DFT results

Crystal, Symmetry, Functional, Remark, Formation energy per atom [eV/atom]
ordered BiSe₀.₅S₀.₅, R3m, RPA@r²SCAN, doubtful: it includes the strain energy of another functional's geometry, -0.18
Bi1 Cu1 O2, C2/m, PBEsol, -, -0.86
ordered Sc₀.₆Al₀.₄N, R-3m, BEEF-vdW, -, -1.54
ZnPbO3, R32, PBEsol, -, -1.08
B1 Li1 N2 Na2, I4/mmm, WC, -, -0.42
ordered GaP₀.₅As₀.₂₅Sb₀.₂₅, Pmm2, PET-MAD-S 1.6 (machine-learned potential), -, -0.38
Ir1 Rh2 Sb1, I4/mmm, SevenNet-l3i5 (machine-learned potential), doubtful: it relaxed to a cell whose proportions differ from the given one's by over 8%, -0.06
ordered Mg₀.₅Zn₀.₅S, Pmc2₁, r2SCAN, -, -1.32
C3 Si1 Ti1 W1, P3m1, MACE-MPA-0 (machine-learned potential), -, 0.02
Ba1 Ca1 Se4 Ti1, P4/nbm, SevenNet-0 (machine-learned potential), -, -1.59
Ba1 S3, Aea2, PBEsol, -, -1.12
Mo2 N1 Ti1, P4/nmm, HSE06, -, -0.82